Simulation summary

formula & case & functional & remark & result \\
\hline
Ge_2O≡Ge• dangling bond with added OH, near the GeO$_{2}$/Ge(001) interface & 0.8 Å on the germanium side of interface no. 1 & HISS & one site in one model; the site was built around H, so may be tight; a lower structure may be missing; the passivant also bonds to other atoms; its depth differs with its charge; not checked against measurements & binding energy (positive if bound) relative to a free OH radical (charge 0 before and after) 3.79 eV; binding energy (positive if bound) relative to a free OH radical (Fermi level at the VBM of Ge) 3.72 eV; binding energy (positive if bound) relative to a free OH radical (Fermi level at mid-gap of Ge) 3.79 eV; binding energy (positive if bound) relative to a free OH radical (Fermi level at the CBM of Ge) 3.38 eV \\
OH-treated Ga dangling bond (N3 back-bonded) near the SiO$_{2}$/GaN interface on the polar faces & distance from interface 1 0.7 Å, within GaN, (0001) Ga-face in contact with SiO$_{2}$ & HSE06 hybrid DFT & one site in one model; the site was built around H, so may be tight; a lower structure may be missing; the passivant also bonds to other atoms; its depth differs with its charge; not checked against measurements & binding energy (positive if bound) relative to a free OH radical (Fermi level at the VBM of GaN) 1.51 eV; binding energy (positive if bound) relative to a free OH radical (Fermi level at mid-gap of GaN) 3.11 eV \\